Formula & Symmetry & System & Method & Calculated lowest direct band-gap energy E_dir [eV] & measured \\
\hline
chalcopyrite ZnSiAs2 & I-42d & +3.6% uniaxial strain along [001], other dimensions held & B3LYP & 1.998 & unstrained ZnSiAs2 (chalcopyrite, I-42d): smallest direct gap = 2.13 eV (300 K, A transition, pseudodirect material) \\